First-principles data

## 4H-SiC [P63mc], point defect S(Si), 4H polytype, charge -1, spin 1/2, on the quasi-cubic site of Si, about Cs symmetry, nucleus: C with 3 Si at 1.86 to 1.88 Å and 1 S at 1.92 Å, with the most spin, mean of 2 alike
DD-PBE0 on HSE06 geometries results
A_iso(¹³C): 112 MHz
dipolar part of the ¹³C hyperfine interaction, (A∥ − A_iso)/2: 16.5 MHz
net spin within the atom's Voronoi cell: 0.191 electrons

## cubic diamond (C), point defect In(C), charge 0, spin 1/2, about C3v symmetry, nucleus: C with 4 C at 1.49 to 1.56 Å, 1.49 Å from the atom with the most spin, mean of 3 alike
DD-PBE0 on HSE06 geometries results
A_iso(¹³C): -15.7 MHz
dipolar part of the ¹³C hyperfine interaction, (A∥ − A_iso)/2: 2.36 MHz
net spin within the atom's Voronoi cell: 0.008 electrons